Simulation summary

formula & symmetry & system & functional & remark & result \\
\hline
GeSe$_3$Si & C2/m, #12 & wavelength: 940, thickness: 600, diameter: 5, bias: 1.2, gap: HSE06, bands: hse06, shift: -0.94 & a photodiode's simulation (drift-diffusion from r²SCAN+rVV10 and HSE06, with an input set by hand) & with an input set by hand & photodiode 3 dB bandwidth 5.79 GHz; QE (λ = 940 nm) 28 %; bandwidth-efficiency product (BEP) 1.63 GHz; saturation current density J$_{sat}$ 1120.0 A/cm² \\
BrPtY & P$\bar{3}$m1, #164 & wavelength: 530, thickness: 600, diameter: 10, bias: 0.5, gap: HSE06, bands: semilocal & a photodiode's simulation (drift-diffusion, with HSE06's gap and AMSET on r²SCAN's bands) & - & photodiode 3 dB bandwidth 1.97 GHz; QE (λ = 530 nm) 100 %; bandwidth-efficiency product (BEP) 1.97 GHz; saturation current density J$_{sat}$ 180.0 A/cm² \\
MgCrO4 & Cmcm & - & a photodiode's simulation (drift-diffusion, with HSE06's gap and AMSET on r²SCAN's bands) & - & photodiode 3 dB bandwidth 0.66 GHz; bandwidth-efficiency product (BEP) 0.66 GHz; saturation current density J$_{sat}$ 37.7 A/cm²; QE (λ = 193 nm) 100 % \\
ordered Mg$_{0.2}$Zn$_{0.8}$Te & I$\bar{4}$, #82 & wavelength: 213, thickness: 1200, diameter: 40, bias: 3, gap: HSE06, bands: semilocal & a photodiode's simulation (drift-diffusion, with HSE06's gap and AMSET on r²SCAN's bands) & - & photodiode 3 dB bandwidth 22.97 GHz; QE (λ = 213 nm) 100 %; bandwidth-efficiency product (BEP) 22.97 GHz; saturation current density J$_{sat}$ 1922.1 A/cm² \\
AgNaO & I4/mmm, #139 & - & a photodiode's simulation (drift-diffusion, with HSE06's gap and AMSET on r²SCAN's bands) & - & photodiode 3 dB bandwidth 2.67 GHz; bandwidth-efficiency product (BEP) 2.67 GHz; saturation current density J$_{sat}$ 79.9 A/cm²; QE (λ = 248 nm) 100 % \\
La$_4$O$_9$Sr$_3$ & Cc, #9 & - & a photodiode's simulation (drift-diffusion, with HSE06's gap and AMSET on r²SCAN's bands) & without piezoelectric scattering & photodiode 3 dB bandwidth 1.06 GHz; bandwidth-efficiency product (BEP) 1.06 GHz; saturation current density J$_{sat}$ 383.8 A/cm² \\
stannite CuGaSe$_4$Zn$_2$ & I$\bar{4}$2m, #121 & - & a photodiode's simulation (drift-diffusion, with HSE06's gap and carriers and r²SCAN's spectrum) & for evenly absorbed light, since the calculation absorbs none & photodiode 3 dB bandwidth 5.63 GHz; saturation current density J$_{sat}$ 909.0 A/cm² \\
scheelite-type YVO4 & I41/a & - & a photodiode's simulation (drift-diffusion, with HSE06's gap and AMSET on r²SCAN's bands) & - & photodiode 3 dB bandwidth 1.40 GHz; bandwidth-efficiency product (BEP) 1.40 GHz; saturation current density J$_{sat}$ 248.5 A/cm²; QE (λ = 193 nm) 100 % \\
CuGaTe$_4$Zn$_2$ & I$\bar{4}$2m, #121 & - & a photodiode's simulation (drift-diffusion, with HSE06's gap and carriers and r²SCAN's spectrum) & for evenly absorbed light, since the calculation absorbs none & photodiode 3 dB bandwidth 12.19 GHz; saturation current density J$_{sat}$ 1912.6 A/cm² \\
ErPO$_4$ & No. 141 & wavelength: 150, thickness: 2000, diameter: 50, bias: 5, gap: HSE06, bands: semilocal, shift: -2 & a photodiode's simulation (drift-diffusion from r²SCAN and HSE06, with an input set by hand) & with an input set by hand & photodiode 3 dB bandwidth 1.10 GHz; QE (λ = 150 nm) 100 %; bandwidth-efficiency product (BEP) 1.10 GHz; saturation current density J$_{sat}$ 91.9 A/cm² \\
PbFCl-type FLaSe & - & wavelength: 193, thickness: 2000, diameter: 50, bias: 3, gap: HSE06, bands: semilocal & a photodiode's simulation (drift-diffusion, with HSE06's gap and AMSET on r²SCAN's bands) & - & photodiode 3 dB bandwidth 1.48 GHz; QE (λ = 193 nm) 100 %; bandwidth-efficiency product (BEP) 1.48 GHz; saturation current density J$_{sat}$ 111.2 A/cm² \\
ordered ZnSe$_{0.2}$S$_{0.8}$ & I$\bar{4}$m2, #119 & - & a photodiode's simulation (drift-diffusion, with HSE06's gap and AMSET on r²SCAN's bands) & for evenly absorbed light, since the calculation absorbs none & photodiode 3 dB bandwidth 15.62 GHz; saturation current density J$_{sat}$ 4499.0 A/cm² \\